Compound	Space group	Case	Functional	Remark	Result
Fe₂P₂O₇	#14	-	MS1	doubtful: it includes the strain energy of another functional's geometry	formation energy -2.0 eV/atom
FeRu₇	#225	-	DFT-PBEsol	-	density of states within about 0.2 eV of the Fermi level 1.107 states/eV per atom; spin polarisation near the Fermi level -12.99 %; largest spin moment on one atom 1.557 μB
Pb₄SnSe₅	#166	-	WC	doubtful: it includes the strain energy of another functional's geometry	formation energy -0.6 eV/atom
D022 NbAl₃	-	-	PET-MAD-S 1.6 (machine-learned potential)	-	volume 16 Å³/atom
PdNi₂AgIn₆	#6	-	SevenNet-0 (machine-learned potential)	-	bulk modulus 78 GPa
RhAg₃Cu₄	#10	-	DFT (LDA)	-	density of states within about 0.2 eV of the Fermi level 0.458 states/eV per atom
Y₂TaCo₂	#71	biaxial ε_∥ = +1.5%, (001) plane	DFT (r2SCAN)	-	longest distance from Ta to its first shell of neighbours 2.483 Å; strain normal to the (001) plane -1.444 %
SrEu₄Mg	#123	-	HISS	-	theoretical band gap 0.0 eV